## ordered Ta<sub>1.5</sub>Nb<sub>0.5</sub>WRu [Pmm2], neutral point defect Ru<sub>W</sub>, 32-atom cell, from the pure elements
r2SCAN+SOC results
remark: doubtful: it includes the strain energy of another functional's geometry
defect formation energy: -0.4 eV

## SrIrNiZn [R3m], neutral point defect V<sub>Zn</sub>, 32-atom cell, from the pure elements
MACE-MPA-0 (machine-learned potential) results
defect formation energy: 1.4 eV

## In6Ga2P3As5 [P1], neutral P vacancy (next to 2 Ga and 2 In), 32-atom cell, from the pure elements
optB88-vdW results
remark: doubtful: it includes the strain energy of another functional's geometry
defect formation energy: 2.2 eV

## Fe<sub>3</sub>Al<sub>4</sub> [C2/m], neutral point defect C<sub>i</sub>, 42-atom cell, Al-rich
DFT-PBEsol results
defect formation energy: 1.4 eV

## ZrSn<sub>2</sub>Se<sub>6</sub> [P-3m1], neutral point defect Se<sub>i</sub>, 36-atom cell, from the pure elements
PET-OMat-S+D3(BJ) (machine-learned potential) results
defect formation energy: 1.5 eV

## Pd9Cu2Bi [P4/mmm], neutral Bi-on-Cu antisite, 24-atom cell, from the pure elements
PET-OMAD-S (machine-learned potential) results
defect formation energy: -0.8 eV

## SrIrZnO5 [C2/c], neutral Ir-on-Zn antisite, 32-atom cell, from the pure elements
DFT-PBEsol results
remark: doubtful
defect formation energy: 2.3 eV

## V<sub>5</sub>Au [Cmmm], neutral vanadium-on-gold antisite defect, 24-atom cell, Au-rich
r2SCAN+D3(BJ)-ATM results
defect formation energy: 0.0 eV